Computed values

HSE predicts that gadolinium nickel oxide (GdNiO3) (R-3c) has a calculated energy gap of 0.0 eV.
r²SCAN predicts that the Zr-Ta-Pt compound Zr2Ta2Pt (I4/mmm) has a calculated energy gap of 0.0 eV.
HSE predicts that Lu3O4Br (P4/mmm) has a calculated energy gap of 2.4 eV.
vdW-DF-cx gives zirconium tungsten molybdenum nitride (ZrWMoN2) (Cc) a calculated energy gap of 0.0 eV.
mBJ gives ZnAsS3 (C2/m) a calculated energy gap of 2.5 eV.
HISS predicts that the Ir-Au-Cu compound IrAuCu2 (R3m) (with the lattice vectors of NiAuCu2) has a calculated energy gap of 0.0 eV.
HSE gives the Ta-Ag-Ni-Cu compound TaAgNiCu (I-4m2) (with the lattice vectors of TaRhNiCu) a calculated energy gap of 0.0 eV.
LDA gives hafnium silicide (Hf3Si) (Pm-3m) a calculated energy gap of 0.0 eV.
HSE06+D3(BJ) predicts that PdSiS4 (C2/m) has a calculated energy gap of 1.2 eV.
HSE predicts that cubic perovskite BaMoO3 (Pm-3m) (-2% uniaxial strain along [111]) has a calculated energy gap of 0.0 eV.
Hartree-Fock gives NaSbSe2 (R-3m) a calculated energy gap of 5.8 eV. As measured, NaSbSe2 (Fm-3m) has a band gap of 1.3 eV (298 K, approximate).
HISS gives the Ni-In-Sn compound Ni4In5Sn3 (P-43m) a calculated energy gap of 0.0 eV.
HSEsol gives sodium calcium cadmium arsenide (NaCaCdAs) (F-43m) (remark: doubtful: the k-points may have missed a band edge, or a crossing of bands) a calculated energy gap of 0.2 eV.
r²SCAN+D3(BJ) predicts that cadmium mercury sulfide (CdHgS2) (C2) has a calculated energy gap of 1.2 eV.
HSE12s gives Y2C electride (R-3m) (+1.6% biaxial strain in the (0001) plane) a calculated energy gap of 0.0 eV. When unstrained Y2C (R-3m) is measured, the band gap is 0 eV (metallic, no gap).
DD-r²SCANH predicts that Ba4SeS5 (Cm) has a calculated energy gap of 3.2 eV.
LDA gives strontium oxide (SrO2) (C2/c) a calculated energy gap of 2.8 eV.
GGA-PBEsol gives the Ir-Zn-Al compound Ir5ZnAl4 (P4/mmm) a calculated energy gap of 0.0 eV.
HSE gives SrInGeH (P3m1) (on the lattice of SrInSnH) a calculated energy gap of 0.5 eV.
HSE predicts that K4Be4AsP3 (Imm2) has a calculated energy gap of 1.6 eV.
rVV10 predicts that cobalt bismuth sulfide (CoBiS4) (C2/m) has a calculated energy gap of 0.0 eV.
r²SCAN predicts that scandium gallium aluminum antimonide (ScGa4AlSb6) (P3m1) has a calculated energy gap of 0.6 eV.
HSE predicts that Ag2Zn2TeO6 (C2/m) (P = 8 GPa) has a calculated energy gap of 1.9 eV.
r²SCAN gives the Mg-Cd-Zn compound MgCdZn (Imma) a calculated energy gap of 0.0 eV.